{"compound": "vacant O site near the interface of SiO2 on both polar faces of GaN", "system": "depth 0.7 Å in a-SiO2 from interface 1 with the Ga face (0001) of GaN, site with 2 Ga and 1 Si neighbours", "method": "HSE06 hybrid DFT", "remark": "one site in one model", "net spin moment (charge state 0) [μB]": 0.00, "shortest distance across the vacancy, Si-Ga (charge state 0) [Å]": 2.47}
{"compound": "nitrided SiO2/Si(001)", "system": "Si dangling bond (backed by three Si, a model of the Pb1 centre) near the interface, located in Si, interface 2 at a distance of 0.6 Å", "method": "HSE06 hybrid DFT", "remark": "one site in one model", "net spin moment (charge state 0) [μB]": 1, "length of the Si atom's shortest bond, to Si (charge state 0) [Å]": 2.314, "intrinsic atomic orbital (IAO) charge of the Si atom (charge state 0) [e]": -0.10, "largest Hirshfeld spin of one atom, on Si (charge state 0) [μB]": 0.61}
{"compound": "Sb on In's site beside a vacancy of Se in free-standing monolayer InSe", "method": "HSE06 hybrid DFT", "remark": "such sites, shapes and spins missed their lab check", "net spin moment (charge +2) [μB]": 0.0, "distance from the Sb atom to its nearest neighbour, Se (charge +2) [Å]": 2.59, "Bader charge of the Sb atom (charge +2) [e]": 0.40, "net spin moment (charge +1) [μB]": 1, "distance from the Sb atom to its nearest neighbour, Se (charge +1) [Å]": 2.60, "Bader charge of the Sb atom (charge +1) [e]": 0.42}
{"compound": "one H atom on free-standing pristine hexagonal bilayer SiO2", "system": "where it lands", "method": "rev-vdW-DF2 on r²SCAN+rVV10 geometries", "net spin moment [μB]": 1}
{"compound": "missing O atom near the interface of Al2O3 with 4H-SiC(0001)", "system": "4.3 Å into amorphous Al2O3 from interface 2 (C face, (000-1), of 4H-SiC), site bonded to 3 Al", "method": "HSE06 hybrid DFT", "remark": "one site in one model", "net spin moment (charge state 0) [μB]": 0.00, "shortest distance across the vacancy, Al-Al (charge state 0) [Å]": 2.52}
{"compound": "an O vacancy near the interface of amorphous SiO2 on amorphous InGaZnO4 (model 2)", "system": "5.7 Å into the amorphous SiO2 from interface 2, at a site bonded to 2 Si", "method": "HSE06 hybrid DFT", "remark": "one site in one model", "net spin moment (charge state +1) [μB]": 1, "shortest distance across the vacancy, Si-Si (charge state +1) [Å]": 4.18, "largest Hirshfeld spin of one atom, on Si (charge state +1) [μB]": 0.70}
{"compound": "vacant O site with 2 N occupying 2 adjacent O sites, near the amorphous Al2O3/amorphous InGaZnO4 interface", "system": "distance from interface 1 into the amorphous Al2O3: 0.6 Å", "method": "HSE06 hybrid DFT", "remark": "one site in one model", "net spin moment (charge state +1) [μB]": 1, "largest Hirshfeld spin of one atom, on N (charge state +1) [μB]": 0.84}
{"compound": "interstitially incorporated H close to where the HfO2/SiO2 stack meets a strained Si0.75Ge0.25(001) layer pseudomorphic to Si", "system": "6.6 Å from interface 4 on the Si0.75Ge0.25 side, bottom Si0.75Ge0.25(001) surface in contact with SiO2, bound to 2 Si in the +1 charge state and 1 Si in the -1 state", "method": "HSE06 hybrid DFT", "remark": "one site in one model", "net spin moment (charge state +1) [μB]": 0.00, "length of the H atom's shortest bond, to Si (charge state +1) [Å]": 1.592, "intrinsic atomic orbital (IAO) charge of the H atom (charge state +1) [e]": -0.14}